transition-state theory on rev-vdW-DF2//r²SCAN+rVV10 gives the reaction GeH4(g) + Cl* → H* + GeH3Cl(g) (exchange with a surface group; the two bonds swap partners) at a surface Si atom that is rebonded to a step on Cl-covered Si(001)-2×1 with rebonded SB steps (4.73 nm² cell) (remark: not checked against measurements) a log₁₀ of the rate of crossing the barrier from the gas, per free site, in s⁻¹, at p = 1 Torr and T = 400 °C of -7.2, a log₁₀ of the rate of crossing the barrier from the gas, per free site, in s⁻¹, at p = 1 Torr and T = 600 °C of -4.9, a log₁₀ of the rate of crossing the barrier from the gas, per free site, in s⁻¹, at p = 1 Torr and T = 800 °C of -3.3, a log₁₀ of the rate of crossing the barrier from the gas, per free site, in s⁻¹, at p = 1 Torr and T = 1000 °C of -2.3 and a log k (base 10, s⁻¹) referenced to the adsorbed state, T = 400 °C of 0.9. transition-state theory on r²SCAN+rVV10 gives the etch step (*O)2SiF2 + CH2F2(g) → (*O)SiF3 + *OCH2F (CH2F2 breaking the Si-O back bond; once the site has reacted with 1 HF) on noncrystalline SiO2 surface with 4.1 OH per 100 Å² (at the Si that starts bonded to F at 1.57, F at 1.58, O at 1.60 and O at 1.61 Å, whose 1.61 Å bond breaks, 1.45 nm² cell) (remark: this method missed its lab check on barriers; one patch of a glass that a learned potential made; one site of one small amorphous model; the surface is metastable, as it has a lower form) a base-10 logarithm of the reaction rate in s⁻¹ per unoccupied site, starting from the gaseous reactant at 1 Torr and 25 °C of -29.7, a base-10 logarithm of the reaction rate in s⁻¹ per unoccupied site, starting from the gaseous reactant at 1 Torr and 250 °C of -16.4, a base-10 logarithm of the reaction rate in s⁻¹ per unoccupied site, starting from the gaseous reactant at 1 Torr and 600 °C of -9.1, a decadic logarithm of the barrier-crossing rate constant in s⁻¹ from the adsorbed state at 25 °C of -26.4, a decadic logarithm of the barrier-crossing rate constant in s⁻¹ from the adsorbed state at 250 °C of -10.2 and a decadic logarithm of the barrier-crossing rate constant in s⁻¹ from the adsorbed state at 600 °C of -1.5.